First-principles data

[r²SCAN+rVV10] Rb2Cr2US6 in C2/m: μ_0M_s = 0.34 T
[r2SCAN] Ti7Nb3 in Immm: μ_0M_s = 0.039 T, spin polarization at the Fermi level = -1 %
[r2SCAN] Ag3MnPd3O8 in C2/m: μ_0M_s = 0.23 T
[r2SCAN] Nb3Si(PO4)6 in R3: μ_0M_s = 0.025 T
[r2SCAN] La3Cu3Si in C2/m: μ_0M_s = 0.030 T, spin polarization at the Fermi level = -11 %
[r2SCAN] MnPd4Pt4 in I4/mmm: μ_0M_s = 0.56 T, spin polarization at the Fermi level = 9 %
[r²SCAN+rVV10] C18H20CoN4O6 in P-1: μ_0M_s = 0.080 T
[r²SCAN+U] NaLiMn(CO3)(PO4) in P21: μ_0M_s = 0.33 T
[r2SCAN] Ti5PtSb2 in I4/mcm: μ_0M_s = 0.15 T, spin polarization at the Fermi level = -14 %
[r2SCAN] Zr3VFe8 in R3m: μ_0M_s = 0.89 T, spin polarization at the Fermi level = -25 %
[r²SCAN+rVV10] Bi2VSe4 in C2/m: μ_0M_s = 0.19 T
[r2SCAN] Y8C3As2 in C2/m: μ_0M_s = 0.12 T, spin polarization at the Fermi level = 35 %